Relaxed structures from a DFT study of the etch step CH2F2(g) → CH2F (on 1 Al and 1 O) + F (on 1 Al) (CH2F2 breaking its C-F bond) on bare amorphous Al2O3

They can include metastable forms, forms that only their symmetry keeps from distorting, and reference structures, such as a clean host or a free molecule. Many lattices were held, and may come from another functional. Learned potentials proposed many of the starting structures, and made any amorphous part.

A slab (36 Al, 1 C, 2 F, 8 H and 57 O atoms), relaxed in r2SCAN+rVV10 with the first 52 atoms held:
104
Lattice="10.3634 0 0 -0.0736 10.699 0 0 0 25" pbc="T T F"
H 0.559 4.656 6
H 9.607 0.713 6.199
H 5.632 10.403 6.731
O 0.467 5.129 6.829
O 9.748 10.666 6.761
H 9.216 6.821 7.071
O 5.081 10.394 7.52
H 5.85 3.325 7.611
H 1.074 0.032 7.696
O 8.667 6.339 7.703
O 9.895 2.857 7.856
O 7.309 9.059 7.923
O 7.394 1.112 8.008
O 5.21 2.731 8.013
O 2.407 3.369 8.13
Al 9.449 4.684 8.081
Al 1.776 5.05 8.104
O 2.843 6.349 8.106
Al 8.641 10.293 8.097
O 1.708 0.529 8.281
Al 1.059 2.227 8.485
Al 5.694 1.061 8.626
O 7.882 4.029 8.639
O 9.609 8.793 8.656
Al 8.473 2.212 8.85
Al 5.698 9.097 8.78
Al 8.071 7.672 8.858
O 3.776 9.044 9.201
Al 3.864 3.176 9.336
O 0.419 4.942 9.326
O 9.387 0.712 9.424
Al 3.141 7.388 9.432
O 4.031 1.361 9.509
O 6.329 7.542 9.528
Al 2.936 10.63 9.5
O 5.972 10.427 9.972
Al 6.879 4.149 10.114
O 0.801 2.328 10.245
O 5.134 4.168 10.174
Al 10.305 8.272 10.16
O 1.593 7.613 10.329
O 9.011 7.104 10.36
O 7.605 2.534 10.503
O 2.728 4.054 10.619
Al 0.226 0.58 10.739
O 4.096 6.629 10.674
Al 0.954 4.024 10.781
O 1.936 10.629 10.955
O 7.274 5.504 11.122
Al 5.875 6.843 11.183
O 9.971 9.604 11.252
Al 4.009 4.947 11.604
Al 5.858 10.115 11.682
Al 8.922 6.035 11.78
O 10.165 4.664 11.929
Al 8.086 1.834 11.997
Al 1.841 7.178 12.058
O 9.768 1.376 12.172
O 6.259 8.402 12.175
O 7.257 0.353 12.437
O 0.096 7.305 12.505
O 2.457 5.625 12.639
O 5.216 5.937 12.634
O 4.379 10.556 12.579
O 4.505 3.474 12.733
Al 2.475 10.382 12.712
Al 10.098 8.988 12.915
O 2.535 8.519 12.954
O 2.234 1.47 13.334
O 7.522 2.756 13.444
O 8.554 5.661 13.534
O 0.75 10.266 13.556
Al 0.421 1.316 13.663
Al 10.056 4.707 13.736
O 8.548 9.021 13.752
Al 3.426 2.612 13.874
Al 5.864 3.261 13.884
Al 6.895 8.373 13.856
O 10.339 3.011 14.141
Al 7.881 10.631 14.052
Al 4.864 0.048 14.355
Al 2.436 5.39 14.416
Al 5.157 6.076 14.356
O 4.951 1.808 14.552
O 6.354 9.944 14.619
O 9.057 0.981 14.846
Al 8.724 2.704 14.839
O 0.745 5.591 14.819
Al 2.706 8.365 14.779
O 2.917 3.852 14.924
O 6.04 4.655 14.924
O 3.565 6.707 14.9
O 6.499 7.068 14.855
O 3.495 9.872 15.02
Al 7.748 5.648 15.205
O 1.201 8.14 15.568
O 8.479 4.092 15.749
Al 0.105 6.892 15.871
O 8.814 6.738 16.095
H 1.314 4.122 17.326
H 9.865 4.537 17.287
F 0.829 6.089 17.471
C 0.483 4.692 17.747
F 0.448 4.6 19.073

A slab (36 Al, 1 C, 2 F, 8 H and 57 O atoms), relaxed in r2SCAN+rVV10 with the first 52 atoms held:
104
Lattice="10.3634 0 0 -0.0736 10.699 0 0 0 25" pbc="T T F"
H 0.559 4.656 6
H 9.607 0.713 6.199
H 5.632 10.403 6.731
O 0.467 5.129 6.829
O 9.748 10.666 6.761
H 9.216 6.821 7.071
O 5.081 10.394 7.52
H 5.85 3.325 7.611
H 1.074 0.032 7.696
O 8.667 6.339 7.703
O 9.895 2.857 7.856
O 7.309 9.059 7.923
O 7.394 1.112 8.008
O 5.21 2.731 8.013
O 2.407 3.369 8.13
Al 9.449 4.684 8.081
Al 1.776 5.05 8.104
O 2.843 6.349 8.106
Al 8.641 10.293 8.097
O 1.708 0.529 8.281
Al 1.059 2.227 8.485
Al 5.694 1.061 8.626
O 7.882 4.029 8.639
O 9.609 8.793 8.656
Al 8.473 2.212 8.85
Al 5.698 9.097 8.78
Al 8.071 7.672 8.858
O 3.776 9.044 9.201
Al 3.864 3.176 9.336
O 0.419 4.942 9.326
O 9.387 0.712 9.424
Al 3.141 7.388 9.432
O 4.031 1.361 9.509
O 6.329 7.542 9.528
Al 2.936 10.63 9.5
O 5.972 10.427 9.972
Al 6.879 4.149 10.114
O 0.801 2.328 10.245
O 5.134 4.168 10.174
Al 10.305 8.272 10.16
O 1.593 7.613 10.329
O 9.011 7.104 10.36
O 7.605 2.534 10.503
O 2.728 4.054 10.619
Al 0.226 0.58 10.739
O 4.096 6.629 10.674
Al 0.954 4.024 10.781
O 1.936 10.629 10.955
O 7.274 5.504 11.122
Al 5.875 6.843 11.183
O 9.971 9.604 11.252
Al 4.009 4.947 11.604
Al 5.896 10.11 11.674
Al 8.956 6.048 11.791
Al 8.103 1.831 11.994
O 10.147 4.62 12.013
Al 1.827 7.172 12.045
O 6.3 8.391 12.139
O 9.783 1.377 12.175
O 7.253 0.371 12.479
O 0.098 7.332 12.479
O 4.405 10.536 12.534
O 2.456 5.628 12.619
O 5.205 5.955 12.647
O 4.579 3.466 12.668
Al 2.529 10.36 12.686
O 2.546 8.518 12.905
Al 10.112 9.01 12.946
O 2.353 1.498 13.2
O 7.595 2.81 13.407
Al 0.608 1.386 13.507
O 8.531 5.853 13.532
O 0.774 10.329 13.542
Al 3.507 2.629 13.811
Al 5.921 3.242 13.809
Al 6.918 8.331 13.806
O 8.549 9.055 13.79
Al 9.905 4.658 13.901
Al 7.787 10.625 14.139
O 0.005 2.88 14.197
Al 4.853 0.035 14.31
Al 2.395 5.382 14.387
Al 5.104 6.061 14.364
O 5.01 1.796 14.49
O 6.273 9.839 14.589
Al 2.674 8.379 14.723
O 3.009 3.879 14.841
O 0.724 5.563 14.847
Al 8.736 2.636 14.872
O 6.061 4.631 14.874
O 3.524 6.719 14.894
O 6.47 7.066 14.859
O 3.41 9.929 14.919
Al 7.633 5.632 15.105
O 8.625 0.982 15.205
O 8.713 4.253 15.423
O 1.119 8.161 15.394
Al 0.311 6.818 16.043
O 8.851 6.879 16.103
F 7.205 5.839 17.142
C 8.17 6.91 17.294
H 7.565 7.811 17.414
F 0.677 6.374 17.605
H 8.783 6.652 18.159

A slab (36 Al, 1 C, 2 F, 8 H and 57 O atoms), relaxed in r2SCAN+rVV10 with the first 52 atoms held:
104
Lattice="10.3634 0 0 -0.0736 10.699 0 0 0 25" pbc="T T F"
H 0.559 4.656 6
H 9.607 0.713 6.199
H 5.632 10.403 6.731
O 0.467 5.129 6.829
O 9.748 10.666 6.761
H 9.216 6.821 7.071
O 5.081 10.394 7.52
H 5.85 3.325 7.611
H 1.074 0.032 7.696
O 8.667 6.339 7.703
O 9.895 2.857 7.856
O 7.309 9.059 7.923
O 7.394 1.112 8.008
O 5.21 2.731 8.013
O 2.407 3.369 8.13
Al 9.449 4.684 8.081
Al 1.776 5.05 8.104
O 2.843 6.349 8.106
Al 8.641 10.293 8.097
O 1.708 0.529 8.281
Al 1.059 2.227 8.485
Al 5.694 1.061 8.626
O 7.882 4.029 8.639
O 9.609 8.793 8.656
Al 8.473 2.212 8.85
Al 5.698 9.097 8.78
Al 8.071 7.672 8.858
O 3.776 9.044 9.201
Al 3.864 3.176 9.336
O 0.419 4.942 9.326
O 9.387 0.712 9.424
Al 3.141 7.388 9.432
O 4.031 1.361 9.509
O 6.329 7.542 9.528
Al 2.936 10.63 9.5
O 5.972 10.427 9.972
Al 6.879 4.149 10.114
O 0.801 2.328 10.245
O 5.134 4.168 10.174
Al 10.305 8.272 10.16
O 1.593 7.613 10.329
O 9.011 7.104 10.36
O 7.605 2.534 10.503
O 2.728 4.054 10.619
Al 0.226 0.58 10.739
O 4.096 6.629 10.674
Al 0.954 4.024 10.781
O 1.936 10.629 10.955
O 7.274 5.504 11.122
Al 5.875 6.843 11.183
O 9.971 9.604 11.252
Al 4.009 4.947 11.604
Al 5.889 10.108 11.677
Al 8.946 6.035 11.779
Al 8.094 1.827 11.993
O 10.147 4.616 11.998
Al 1.832 7.176 12.05
O 6.291 8.393 12.146
O 9.777 1.371 12.176
O 7.254 0.364 12.472
O 0.106 7.341 12.498
O 4.4 10.543 12.542
O 2.458 5.626 12.617
O 5.21 5.95 12.647
O 4.557 3.494 12.718
Al 2.528 10.355 12.697
O 2.547 8.511 12.93
Al 10.095 9.019 12.928
O 2.344 1.491 13.224
O 7.571 2.799 13.406
Al 0.593 1.373 13.519
O 8.524 5.817 13.501
O 0.77 10.314 13.548
Al 3.488 2.633 13.846
Al 6.906 8.343 13.823
O 8.544 9.052 13.778
Al 5.917 3.276 13.855
Al 9.892 4.644 13.878
Al 7.795 10.622 14.133
O 0.002 2.884 14.187
Al 4.85 0.047 14.321
Al 2.393 5.382 14.381
Al 5.132 6.064 14.368
O 4.996 1.811 14.519
O 6.275 9.864 14.59
Al 8.722 2.627 14.846
O 0.711 5.573 14.811
Al 2.688 8.369 14.75
O 2.932 3.858 14.89
O 6.085 4.657 14.932
O 3.531 6.7 14.898
O 6.458 7.084 14.867
O 3.416 9.927 14.935
O 8.689 0.968 15.166
Al 7.736 5.741 15.15
O 8.694 4.221 15.433
O 1.168 8.153 15.51
Al 0.082 6.903 15.834
O 8.795 6.763 16.122
H 1.341 4.188 17.23
H 9.902 4.591 17.379
F 0.849 6.145 17.458
C 0.556 4.749 17.742
F 0.65 4.632 19.063

A slab (36 Al, 1 C, 2 F, 8 H and 57 O atoms), relaxed in r2SCAN+rVV10 with the first 52 atoms held:
104
Lattice="10.3634 0 0 -0.0736 10.699 0 0 0 25" pbc="T T F"
H 0.559 4.656 6
H 9.607 0.713 6.199
H 5.632 10.403 6.731
O 0.467 5.129 6.829
O 9.748 10.666 6.761
H 9.216 6.821 7.071
O 5.081 10.394 7.52
H 5.85 3.325 7.611
H 1.074 0.032 7.696
O 8.667 6.339 7.703
O 9.895 2.857 7.856
O 7.309 9.059 7.923
O 7.394 1.112 8.008
O 5.21 2.731 8.013
O 2.407 3.369 8.13
Al 9.449 4.684 8.081
Al 1.776 5.05 8.104
O 2.843 6.349 8.106
Al 8.641 10.293 8.097
O 1.708 0.529 8.281
Al 1.059 2.227 8.485
Al 5.694 1.061 8.626
O 7.882 4.029 8.639
O 9.609 8.793 8.656
Al 8.473 2.212 8.85
Al 5.698 9.097 8.78
Al 8.071 7.672 8.858
O 3.776 9.044 9.201
Al 3.864 3.176 9.336
O 0.419 4.942 9.326
O 9.387 0.712 9.424
Al 3.141 7.388 9.432
O 4.031 1.361 9.509
O 6.329 7.542 9.528
Al 2.936 10.63 9.5
O 5.972 10.427 9.972
Al 6.879 4.149 10.114
O 0.801 2.328 10.245
O 5.134 4.168 10.174
Al 10.305 8.272 10.16
O 1.593 7.613 10.329
O 9.011 7.104 10.36
O 7.605 2.534 10.503
O 2.728 4.054 10.619
Al 0.226 0.58 10.739
O 4.096 6.629 10.674
Al 0.954 4.024 10.781
O 1.936 10.629 10.955
O 7.274 5.504 11.122
Al 5.875 6.843 11.183
O 9.971 9.604 11.252
Al 4.009 4.947 11.604
Al 5.889 10.109 11.677
Al 8.947 6.034 11.778
Al 8.096 1.829 11.994
O 10.149 4.617 11.998
Al 1.831 7.175 12.051
O 6.291 8.394 12.146
O 9.778 1.37 12.177
O 7.253 0.367 12.474
O 0.104 7.342 12.501
O 4.4 10.541 12.542
O 2.457 5.628 12.621
O 5.208 5.948 12.646
O 4.571 3.484 12.701
Al 2.528 10.356 12.696
O 2.545 8.513 12.93
Al 10.094 9.022 12.927
O 2.345 1.49 13.22
O 7.578 2.802 13.409
Al 0.596 1.375 13.52
O 8.528 5.812 13.502
O 0.769 10.315 13.55
Al 3.496 2.631 13.83
Al 6.903 8.344 13.824
O 8.543 9.053 13.78
Al 5.92 3.274 13.85
Al 9.897 4.642 13.88
Al 7.793 10.625 14.134
O 0 2.884 14.186
Al 4.849 0.047 14.321
Al 2.39 5.384 14.39
Al 5.124 6.059 14.368
O 5.001 1.809 14.512
O 6.274 9.864 14.592
Al 2.687 8.37 14.749
O 0.708 5.576 14.819
Al 8.725 2.629 14.853
O 2.961 3.867 14.864
O 6.087 4.656 14.928
O 3.529 6.706 14.899
O 6.451 7.082 14.862
O 3.416 9.926 14.937
Al 7.727 5.736 15.139
O 8.682 0.97 15.172
O 8.694 4.223 15.445
O 1.166 8.153 15.51
Al 0.066 6.912 15.813
O 8.775 6.773 16.115
H 9.771 4.652 17.448
F 0.669 6.253 17.54
C 10.123 5.342 18.216
H 9.362 5.98 18.66
F 0.506 4.739 19.141

A slab (36 Al, 1 C, 2 F, 8 H and 57 O atoms), relaxed in r2SCAN+rVV10 with the first 52 atoms held:
104
Lattice="10.3634 0 0 -0.0736 10.699 0 0 0 25" pbc="T T F"
H 0.559 4.656 6
H 9.607 0.713 6.199
H 5.632 10.403 6.731
O 0.467 5.129 6.829
O 9.748 10.666 6.761
H 9.216 6.821 7.071
O 5.081 10.394 7.52
H 5.85 3.325 7.611
H 1.074 0.032 7.696
O 8.667 6.339 7.703
O 9.895 2.857 7.856
O 7.309 9.059 7.923
O 7.394 1.112 8.008
O 5.21 2.731 8.013
O 2.407 3.369 8.13
Al 9.449 4.684 8.081
Al 1.776 5.05 8.104
O 2.843 6.349 8.106
Al 8.641 10.293 8.097
O 1.708 0.529 8.281
Al 1.059 2.227 8.485
Al 5.694 1.061 8.626
O 7.882 4.029 8.639
O 9.609 8.793 8.656
Al 8.473 2.212 8.85
Al 5.698 9.097 8.78
Al 8.071 7.672 8.858
O 3.776 9.044 9.201
Al 3.864 3.176 9.336
O 0.419 4.942 9.326
O 9.387 0.712 9.424
Al 3.141 7.388 9.432
O 4.031 1.361 9.509
O 6.329 7.542 9.528
Al 2.936 10.63 9.5
O 5.972 10.427 9.972
Al 6.879 4.149 10.114
O 0.801 2.328 10.245
O 5.134 4.168 10.174
Al 10.305 8.272 10.16
O 1.593 7.613 10.329
O 9.011 7.104 10.36
O 7.605 2.534 10.503
O 2.728 4.054 10.619
Al 0.226 0.58 10.739
O 4.096 6.629 10.674
Al 0.954 4.024 10.781
O 1.936 10.629 10.955
O 7.274 5.504 11.122
Al 5.875 6.843 11.183
O 9.971 9.604 11.252
Al 4.009 4.947 11.604
Al 5.874 10.109 11.679
Al 8.943 6.032 11.772
Al 8.098 1.823 11.989
O 10.148 4.633 11.986
Al 1.845 7.18 12.052
O 9.777 1.354 12.181
O 6.272 8.395 12.158
O 7.255 0.357 12.449
O 0.12 7.335 12.497
O 2.466 5.625 12.612
O 5.214 5.939 12.641
O 4.392 10.541 12.565
O 4.542 3.48 12.726
Al 2.509 10.356 12.702
Al 10.091 9.002 12.912
O 2.556 8.505 12.958
O 2.309 1.46 13.284
O 7.559 2.769 13.424
O 8.527 5.832 13.493
Al 0.53 1.329 13.592
O 0.77 10.269 13.563
Al 6.904 8.353 13.833
O 8.546 9.034 13.756
Al 3.469 2.616 13.858
Al 5.905 3.266 13.865
Al 9.91 4.676 13.873
O 0.035 2.933 14.143
Al 7.842 10.625 14.085
Al 4.862 0.041 14.342
Al 2.404 5.375 14.367
Al 5.144 6.054 14.362
O 4.987 1.806 14.536
O 6.322 9.903 14.603
Al 8.768 2.652 14.816
O 0.733 5.597 14.813
Al 2.707 8.357 14.781
O 2.948 3.861 14.902
O 6.092 4.654 14.931
O 3.547 6.679 14.907
O 6.451 7.089 14.868
O 8.913 0.956 14.994
O 3.473 9.885 14.998
Al 7.749 5.752 15.148
O 8.708 4.237 15.415
O 1.249 8.099 15.645
Al 0.092 6.883 15.877
O 8.792 6.812 16.092
H 2.082 4.632 17.168
H 2.719 6.347 17.44
F 0.71 6.085 17.557
C 2.038 5.554 17.752
F 2.135 5.314 19.057
